First-principles data

Crystal, System, Method, Remark, Initial-state O 1s binding energy relative to the average for oxygen in the defect-free film [eV], Change in the atom's initial-state O 1s binding energy on introducing the defect [eV]
amorphous indium gallium zinc oxide with an atomic ratio of In:Ga:Zn = 3:2:1, "O atom (bonded to 3 In and 1 Zn; 2.98 Å from the defect) at an O vacancy (charge +2; the missing O was bonded to 1 In and 2 Ga; nearest metals Ga at 1.7 Å, In at 2.3 Å, Ga at 2.9 Å, Ga at 3.0 Å and In at 3.5 Å)", r²SCAN, "not checked against measurements; a learned potential made the glass; without the cell's charged background, about 0.2 eV higher per unit of positive charge; with the core hole its sign may differ", 0.79, 0.21